Sc2Ta6Be2C9 [R-3m, No. 166] by r²SCAN → volumetric mass density 10.66 g cm⁻³, energy above the convex hull of competing phases 46 meV atom⁻¹, cohesive energy of the solid 7.62 eV per atom, total density of states (TDOS) at E_F 0.20 per eV per atom
Rb5KO3 [Amm2, No. 38] by r²SCAN → volumetric mass density 4.14 g cm⁻³, energy above the convex hull of competing phases 29 meV atom⁻¹, cohesive energy of the solid 2.51 eV per atom
YNi5Ge3 [Cmcm, No. 63] by r²SCAN → volumetric mass density 7.73 g cm⁻³, energy above the convex hull of competing phases 45 meV atom⁻¹, cohesive energy of the solid 4.81 eV per atom, total density of states (TDOS) at E_F 0.56 per eV per atom
CaZn2Sb2 [P-3m1, No. 164] by r2SCAN+rVV10 → volumetric mass density 5.48 g cm⁻³, energy above the convex hull of competing phases -40 meV atom⁻¹, cohesive energy of the solid 2.79 eV per atom